DFT results

CH3CCH3 adsorbed on tetragonal MoSi2(110) with mixed Mo/Si termination by rev-vdW-DF2 -> shortest interfacial H–Mo bond, adsorbate H to surface Mo 2.09 Å, shortest interfacial C–Si bond, adsorbate C to surface Si 1.98 Å, r_max(C–H), adsorbate-internal bonds 1.13 Å, d_C–C of the adsorbed species 1.53 Å